First-principles data

a free-standing (111) film of 2 cation layers cut from polar orthorhombic (Pca21) HfO2, polar axis c, with 4 × (O replaced by 2 F) on each face per 45 Å² cell; r²SCAN+rVV10 (remark: not checked against measurements; it may have no barrier to the lower form; only metastable); film-interior average bond length of fluorine bound to 3 cations: 2.30 Å; mean q$_{Bader}$ of F (3 cation neighbours, interior of the film): -0.80 e